Q: What does r2SCAN give for the (110) surface of LiBSe2 (I-42d)?
A: The E_vac − E_VBM is 5.5 eV.

Q: What does r2SCAN+rVV10 give for the (100) surface plane of C6H8N4S (C2/c)?
A: The E_vac − E_VBM is 5.6 eV.

Q: What does r2SCAN+rVV10 give for the (010) surface plane of barium arsenide (BaAs2) (Pc)?
A: The E_vac − E_VBM is 4.2 eV.

Task: estimate the r2SCAN+rVV10 result for the (001) surface plane of Sr3Si2As4 (C2/c).
Answer: E_vac − E_VBM 4.3 eV

Q: What does r2SCAN+rVV10 give for the (20-1) surface of In4Se3S2 (C2/m)?
A: The E_vac − E_VBM is 6.4 eV.

Task: estimate the r2SCAN+rVV10 result for the (100) surface plane of strontium scandium telluride (SrSc2Te4) (Pnma).
Answer: E_vac − E_VBM 4.6 eV

Task: estimate the r2SCAN result for the (111) surface of La2MgIrO6 (P21/c).
Answer: E_vac − E_VBM 4.8 eV

Q: What does r2SCAN give for the (100) surface of Zn2PN3 (Cmc21)?
A: The E_vac − E_VBM is 5.3 eV.

Q: What does r2SCAN give for the (102) surface plane of intermetallic Ba3Sn2 (P43212)?
A: The E_vac − E_VBM is 2.1 eV.

Q: What does r2SCAN give for the (100) surface plane of orthorhombic antiperovskite Ca3AsN?
A: The E_vac − E_VBM is 2.0 eV.

Task: estimate the r2SCAN result for the (11-20) surface plane of magnesium zinc selenide (MgZnSe2) (R3m).
Answer: E_vac − E_VBM 6.2 eV

Q: What does r2SCAN+rVV10 give for the (102) surface plane of cadmium zinc telluride (CdZn3Te4) (I-42m)?
A: The E_vac − E_VBM is 5.4 eV.

Q: What does r2SCAN+rVV10 give for the (110) surface plane of aluminum tin telluride (Al2SnTe) (I-42d)?
A: The E_vac − E_VBM is 4.8 eV.

Q: What does r2SCAN give for the (010) surface plane of In(TeO3)F (P21/m)?
A: The E_vac − E_VBM is 7.2 eV.

Q: What does r2SCAN give for the (100) surface plane of Zn2Ge3O8 (P4332)?
A: The E_vac − E_VBM is 6.8 eV.

Task: estimate the r2SCAN+U result for the (10-14) surface plane of calcite-type iron borate.
Answer: E_vac − E_VBM 7.3 eV

Q: What does r2SCAN give for the (100) surface plane of lanthanum palladium oxide (La2Pd2O5) (P42/m)?
A: The E_vac − E_VBM is 4.6 eV.

Q: What does r2SCAN+rVV10 give for the (001) surface plane of cesium sodium telluride (CsNaTe) (P4/nmm)?
A: The E_vac − E_VBM is 3.1 eV.

Q: What does r2SCAN give for the (11-20) surface of Cd2Al2O5 (R3m)?
A: The E_vac − E_VBM is 5.8 eV.

Task: estimate the r2SCAN+U+rVV10 result for the (2-21) surface plane of sodium nickel oxide (Na4Ni5O10) (P-1).
Answer: E_vac − E_VBM 5.0 eV

Task: estimate the r2SCAN result for the (011) surface plane of Sm2Ta3O8S2 (Pnnm) (remark: 4f levels left out).
Answer: E_vac − E_VBM 5.0 eV

Q: What does r2SCAN give for the (11-20) surface plane of barium hexafluorosilicate (BaSiF6) (R-3m)?
A: The E_vac − E_VBM is 9.1 eV.

Q: What does r2SCAN+rVV10 give for the (001) surface plane of barium chromium oxide (BaCr2O4) (P21/m)?
A: The E_vac − E_VBM is 1.0 eV.

Q: What does r2SCAN give for the (11-23) surface plane of AgAsO3 (R-3)?
A: The E_vac − E_VBM is 6.5 eV.

Q: What does r2SCAN+rVV10 give for the (10-1) surface of NaSbP2S6 (P21)?
A: The E_vac − E_VBM is 6.3 eV.

Task: estimate the r2SCAN result for the (11-20) surface plane of HgInAsSe (R3m).
Answer: E_vac − E_VBM 5.4 eV

Q: What does r2SCAN+U+rVV10 give for the (10-1) surface plane of copper magnesium oxide (CuMg5O6) (C2/m)?
A: The E_vac − E_VBM is 5.0 eV.

Q: What does r2SCAN give for the (100) surface plane of Ba4CaCrSi8B4O28 (Fmm2)?
A: The E_vac − E_VBM is 5.8 eV.

Q: What does r2SCAN+rVV10 give for the (101) surface plane of lithium copper oxide (Li3CuO3) (P42/mnm)?
A: The E_vac − E_VBM is 4.8 eV.

Task: estimate the r2SCAN+U result for the (100) surface of K2FeF5 (C2/m).
Answer: E_vac − E_VBM 6.5 eV

Q: What does r2SCAN give for the (010) surface plane of pyroxene SrCoGe2O6?
A: The E_vac − E_VBM is 5.2 eV.

Task: estimate the r2SCAN+rVV10 result for the (010) surface plane of tin(II) monofluorophosphate (SnPO3F) (P21/c).
Answer: E_vac − E_VBM 6.7 eV